Calculated properties

Q: What does non-spin-polarized r²SCAN+rVV10//rev-vdW-DF2 in VASP give for the reaction AlCpI* → Al(Cp)* + I* on RhAl(110) (remark: the same calculation in rev-vdW-DF2 missed its lab check; these minima needn't be the lowest)?
A: The forward barrier from the local minimum just before the transition state is 0.119 eV and the reverse barrier from the local minimum just after the transition state is 1.202 eV.

Task: estimate the non-spin-polarized r²SCAN+rVV10//rev-vdW-DF2 result for the splitting of an adsorbed P2 molecule into 2 P adatoms on Rh(211) (remark: the same calculation in rev-vdW-DF2 missed its lab check; these minima needn't be the lowest).
Answer: forward barrier from the local minimum just before the transition state 0.537 eV and reverse barrier from the local minimum just after the transition state 0.351 eV

Q: What does non-spin-polarized r²SCAN+rVV10//rev-vdW-DF2 give for the reaction SiHCl2* → SiCl2* + H* on tetragonal WSi2(112) (remark: the same calculation in rev-vdW-DF2 missed its lab check; these minima needn't be the lowest)?
A: The forward barrier from the local minimum just before the transition state is 0.581 eV and the reverse barrier from the local minimum just after the transition state is 0.835 eV.

Task: estimate the non-spin-polarized r²SCAN+rVV10//rev-vdW-DF2 result for the reaction SiH2* → SiH* + H* on CoSi2(111) (remark: the same calculation in rev-vdW-DF2 missed its lab check; these minima needn't be the lowest).
Answer: forward barrier from the local minimum just before the transition state 0.911 eV and reverse barrier from the local minimum just after the transition state 0.181 eV

Task: estimate the non-spin-polarized r²SCAN+rVV10//rev-vdW-DF2 in VASP result for the reaction RuO4* → RuO3* + O* on Ru(10-15) (remark: the same calculation in rev-vdW-DF2 missed its lab check; these minima needn't be the lowest).
Answer: forward barrier from the local minimum just before the transition state 0.103 eV and reverse barrier from the local minimum just after the transition state 0.190 eV

Task: estimate the non-spin-polarized r²SCAN+rVV10//rev-vdW-DF2 result for the reaction chd* → cyclo[CH2CHCHCHCHCH]* + H* on TiN(100) (chd: 1,3-cyclohexadiene) (remark: the same calculation in rev-vdW-DF2 missed its lab check; these minima needn't be the lowest).
Answer: forward barrier from the local minimum just before the transition state 1.039 eV and reverse barrier from the local minimum just after the transition state 0.346 eV

Task: estimate the non-spin-polarized r²SCAN+rVV10//rev-vdW-DF2 in VASP result for the reaction Al(acac)Cl* → AlCl* + acac* on IrAl(110) (acac: acetylacetonate) (remark: the same calculation in rev-vdW-DF2 missed its lab check; these minima needn't be the lowest).
Answer: forward barrier from the local minimum just before the transition state 0.781 eV and reverse barrier from the local minimum just after the transition state 0.100 eV

Q: What does non-spin-polarized r²SCAN+rVV10//rev-vdW-DF2 in VASP give for Al(CH$_3$)$_2$ClF* → Al(CH$_3$)ClF* + CH$_3$* on RuAl(100) (remark: the same calculation in rev-vdW-DF2 missed its lab check; these minima needn't be the lowest)?
A: The forward barrier from the local minimum just before the transition state is 0.621 eV and the reverse barrier from the local minimum just after the transition state is 0.602 eV.

Q: What does non-spin-polarized r²SCAN+rVV10//rev-vdW-DF2 give for the decomposition of surface-bound MoH(CO)2 to surface-bound Mo(CO)2 and hydrogen adatom on Mo(110) (remark: the same calculation in rev-vdW-DF2 missed its lab check; these minima needn't be the lowest)?
A: The forward barrier from the local minimum just before the transition state is 0.176 eV and the reverse barrier from the local minimum just after the transition state is 0.237 eV.

Q: What does non-spin-polarized r²SCAN+rVV10//rev-vdW-DF2 in VASP give for the reaction CH4* → CH3* + H* on CsCl-type RuSi(110) (remark: the same calculation in rev-vdW-DF2 missed its lab check; these minima needn't be the lowest)?
A: The forward barrier from the local minimum just before the transition state is 1.005 eV and the reverse barrier from the local minimum just after the transition state is 0.115 eV.

Task: estimate the non-spin-polarized r²SCAN+rVV10//rev-vdW-DF2 result for the reaction Mo(NH3)* → Mo* + NH3* on β-Mo2N(001) (remark: the same calculation in rev-vdW-DF2 missed its lab check; these minima needn't be the lowest).
Answer: forward barrier from the local minimum just before the transition state 0.748 eV and reverse barrier from the local minimum just after the transition state 0.147 eV

Task: estimate the non-spin-polarized r²SCAN+rVV10//rev-vdW-DF2 result for Al(CH$_3$)$_2$ClF* decomposition to Al(CH$_3$)$_2$F* + Cl* on Al$_3$Ta(110) (remark: the same calculation in rev-vdW-DF2 missed its lab check; these minima needn't be the lowest).
Answer: forward barrier from the local minimum just before the transition state 0.722 eV and reverse barrier from the local minimum just after the transition state 0.092 eV